Simulation summary

compound & space group & theory & formation energy [eV per atom] \\
\hline
CsNa2Cd2F7 & I4/mmm & r²SCAN & -2.72 \\
La$_{6}$CoRh$_{2}$Pt & R3 & r²SCAN & -0.56 \\
Rb2Bi2Ga2O7 & P-3m1 & r²SCAN & -1.73 \\
TiMnRuIr & F$\bar{4}$3m & r²SCAN & -0.63 \\